Calculated properties

[r2SCAN meta-GGA] Bi7TiRu16O48 (P-31m): crystal density = 7.28 g/cm³, decomposition energy ΔEd (compound minus competing phases) = 54 meV atom⁻¹, E_coh per atom = 4.81 eV per atom
[r2SCAN meta-GGA] Hf₃GaC₂ (P6₃/mmc): crystal density = 11.61 g/cm³, decomposition energy ΔEd (compound minus competing phases) = -8 meV atom⁻¹, E_coh per atom = 7.15 eV per atom, DOS at EF = 0.20 per eV per atom
[r²SCAN+U] cubic spinel cadmium dichromium tetraoxide: crystal density = 5.81 g/cm³, decomposition energy ΔEd (compound minus competing phases) = -42 meV atom⁻¹ [measured: density 5790 kg/m³, or 5.79 g/cm³]
[r2SCAN meta-GGA] Fe₃Ni₁₃ (P4/mmm): crystal density = 8.97 g/cm³, decomposition energy ΔEd (compound minus competing phases) = 6 meV atom⁻¹, E_coh per atom = 4.75 eV per atom, DOS at EF = 0.75 per eV per atom